Calculations on the gas-phase reaction SiEt2 → SiEt + Et with CCSD(T)//PBE0-D3(BJ) yield a bond dissociation enthalpy at 298 K of 291.4 kJ/mol.
With transition-state theory on RPBE//r2SCAN+rVV10, we obtain for the reaction H2(g) + Br* → H* + HBr(g) (exchange with a surface group; the two bonds swap partners) at a surface Ge atom on Br-covered Ge(001)-2×1 (2.56 nm² cell) (remark: not checked against measurements) a log10 of the rate of crossing the barrier in s⁻¹ (from the gas at 1 Torr, per free site, 300 °C) of -15.6, a log10 of the rate of crossing the barrier in s⁻¹ (from the gas at 1 Torr, per free site, 400 °C) of -12.6 and a log10 of the rate of crossing the barrier in s⁻¹ (from the gas at 1 Torr, per free site, 500 °C) of -10.5.
Calculations on a Si dangling bond back-bonded to three Si atoms near the SiO2/Si(001) interface (model 3) (0.9 angstroms inside the silicon from interface 2) with HSE06 hybrid DFT (remark: one site in one model) yield a net spin moment (charge state 0) of 1 μB, a length of the Si atom's shortest bond, to Si (charge state 0) of 2.347 Å, an intrinsic atomic orbital (IAO) charge of the Si atom (charge state 0) of -0.02 e and a largest Hirshfeld spin of one atom, on Si (charge state 0) of 0.57 μB.
With harmonic transition-state theory on rev-vdW-DF2, we obtain for CH3NHCH(ads) → CH3NHC(ads) + H(ads) on the Co(0001) surface (remark: this method missed its lab check on barriers) a log10 of the forward rate constant in s⁻¹ (200 °C) of 13.0, a log10 of the forward rate constant in s⁻¹ (300 °C) of 13.1, a log10 of the forward rate constant in s⁻¹ (400 °C) of 13.1 and a log10 of the backward rate constant in s⁻¹ (300 °C, per site at unit coverages) of 6.1.